First-principles data

We ran the RPA on a second structure type (on r²SCAN's orbitals) on CsInO2 (No. 122) (type: NaFeO2) and found that its relative energy of the α-NaFeO2-type form by the RPA is 30 meV per atom and its absolute RPA energy difference from the α-NaFeO2-type form is 30 meV per atom. When chalcopyrite ZnGeSb2 (type: NaFeO2) is calculated with the RPA on a second structure type (on r²SCAN's orbitals), the relative energy of the α-NaFeO2-type form by the RPA is 193 meV per atom and the absolute RPA energy difference from the α-NaFeO2-type form is 193 meV per atom.